Simulation summary

Within r²SCAN+rVV10, a single Ir adatom on the Mg(0001) surface (remark: the adatom is metastable, as it's lower once it enters or rearranges the surface) is found to have a d(ad–Mg), shortest, most stable site of 2.44 Å, a vertical adatom height in the most favourable adsorption site, referenced to the clean surface's outermost atom of 1.37 Å and a size of the adatom's Hirshfeld spin moment at its lowest-energy binding site of 0.00 μ_B.